DFT results

1. Ag$_{5}$Au$_{5}$Al$_{2}$ in C2/m: r2SCAN DOS at the Fermi level 0.27 per eV per atom
2. CaTiIr in P4/nmm: r2SCAN DOS at the Fermi level 1.25 per eV per atom